Simulation summary

Calculations on a Hf atom (in C9H24HfN3; bonded to 3 N, and to 3 O of the surface) of the adsorbed product of the step O-H* + Hf(NEtMe)4 → O-Hf(NEtMe)3* + HNEtMe on hydroxylated monoclinic HfO2(001) surface (7.6 bridging OH/nm²) (adsorption density 0.95 nm⁻²) with PBEsol ΔSCF on r²SCAN+rVV10 geometries (remark: not checked against measurements; the product may have lower forms; less sure for a transition metal in a compound) yield a core-level Hf 4f7/2 binding-energy shift (relative to Hf bonded to 4 N in gaseous Hf(NEtMe)4) of 0.42 eV.